Computed values

Calculations on HfN<sub>4</sub>Ti<sub>4</sub> (C2/c, #15) with r2SCAN yield a G of 145 GPa and a Young's modulus of 360 GPa.
Calculations on Li6Sr2PbO6 (R-3) with PBEsol yield a G of 51 GPa and a Young's modulus of 128 GPa.
Calculations on Pu<sub>2</sub>Y (P6/mmm, #191) with r2SCAN yield a G of 22 GPa and a Young's modulus of 56 GPa.
With r2SCAN, we obtain for C<sub>20</sub>Si<sub>19</sub> (P31m, #157) a G of 205 GPa and a Young's modulus of 474 GPa.
With r2SCAN, we obtain for Yb6Cu23 (Fm-3m) a G of 38 GPa and a Young's modulus of 100 GPa.
Calculations on Sr11CaSi4Se10 (P21/m) with r2SCAN yield a G of 26 GPa and a Young's modulus of 64 GPa.
Calculations on GeSbSiTeZr<sub>2</sub> (P-4m2, #115) with r2SCAN yield a G of 49 GPa and a Young's modulus of 113 GPa.
Calculations on BeP<sub>4</sub>Zn (P2<sub>1</sub>/c, #14) with r2SCAN yield a G of 57 GPa and a Young's modulus of 139 GPa.
With r2SCAN+rVV10, we obtain for In4ZrSe2S6 (R3m) a G of 22 GPa and a Young's modulus of 59 GPa.
With r2SCAN, we obtain for Sr7MgBe13As14 (P3) a G of 48 GPa and a Young's modulus of 117 GPa.
Calculations on Np<sub>2</sub>Te<sub>3</sub> (R-3m, #166) with r2SCAN+rVV10 yield a G of 13 GPa and a Young's modulus of 33 GPa.
Calculations on Ca<sub>3</sub>NP (Pnma, #62) with r2SCAN yield a G of 46 GPa and a Young's modulus of 113 GPa.
With r2SCAN, we obtain for LiBO2 (P21/c) a G of 36 GPa and a Young's modulus of 91 GPa.
With r2SCAN, we obtain for CoNi2Ga3Ge (R-3m) a G of 59.8 GPa and a Young's modulus of 157 GPa.
With r2SCAN, we obtain for Ba<sub>3</sub>Cd<sub>4</sub>O<sub>7</sub> (C2/m, #12) a G of 41 GPa and a Young's modulus of 109 GPa.
Calculations on NbSb<sub>4</sub>TiZn<sub>2</sub>Zr<sub>8</sub> (P4<sub>2</sub>/mcm, #132) with r2SCAN+rVV10 yield a G of 65 GPa and a Young's modulus of 167 GPa.
With r2SCAN, we obtain for Hf<sub>5</sub>KS<sub>24</sub>Sb<sub>4</sub>Ta<sub>3</sub> (P312, #149) a G of 12 GPa and a Young's modulus of 29 GPa.
Calculations on LaPd<sub>6</sub>Sn (P4/mmm, #123) with r2SCAN yield a G of 50 GPa and a Young's modulus of 135 GPa.
Calculations on BaPtSb (P6<sub>3</sub>/mmc, #194) with r2SCAN yield a G of 25 GPa and a Young's modulus of 66 GPa.
With r2SCAN, we obtain for B<sub>3</sub>OsRu<sub>2</sub>Zr<sub>3</sub> (Amm2, #38) a G of 150 GPa and a Young's modulus of 372 GPa.
Calculations on K<sub>2</sub>RbSc<sub>9</sub>Te<sub>12</sub> (C2/m, #12) with r2SCAN+rVV10 yield a G of 27 GPa and a Young's modulus of 67 GPa.
Calculations on Co<sub>2</sub>Mn (P-3m1, #164) with r2SCAN yield a G of 84 GPa and a Young's modulus of 214 GPa.
Calculations on C<sub>2</sub>Pt<sub>2</sub>Ti<sub>3</sub> (P2/m, #10) with r2SCAN yield a G of 105 GPa and a Young's modulus of 271 GPa.
Calculations on RaHfN2 (Pbca) with r2SCAN yield a G of 37 GPa and a Young's modulus of 95 GPa.
Calculations on Ce<sub>2</sub>La<sub>2</sub>N<sub>5</sub>Ti (Immm, #71) with PBEsol yield a G of 77 GPa and a Young's modulus of 194 GPa.
Calculations on B<sub>2</sub>C<sub>4</sub>Hf<sub>3</sub>Sc<sub>2</sub> (R-3m, #166) with r2SCAN yield a G of 165 GPa and a Young's modulus of 392 GPa.
With r2SCAN, we obtain for Ni<sub>2</sub>SbTe<sub>2</sub> (P6<sub>3</sub>/mmc, #194) a G of 18 GPa and a Young's modulus of 48 GPa.
In the lab, CSi (phase not stated) shows a shear modulus of 169 GPa (296 K, listed among synthetic fibers). In the lab, CSi (α, P63mc) shows a Young's modulus of 490 GPa (single crystal, whisker, tensile modulus along whisker axis). With r2SCAN, we obtain for CSi (Pnnm, #58) a G of 188 GPa and a Young's modulus of 439 GPa.
With r2SCAN, we obtain for Fe2CoPt (P4/mmm) a G of 85 GPa and a Young's modulus of 224 GPa.
With r2SCAN+rVV10, we obtain for F<sub>6</sub>In<sub>2</sub>Si (Fm-3m, #225) a G of 3 GPa and a Young's modulus of 10 GPa.
With r2SCAN, we obtain for LiN<sub>2</sub>ScSr (P2<sub>1</sub>/c, #14) a G of 48 GPa and a Young's modulus of 120 GPa.
With r2SCAN+rVV10, we obtain for H<sub>2</sub>OZn (P2<sub>1</sub>, #4) a G of 14 GPa and a Young's modulus of 35 GPa.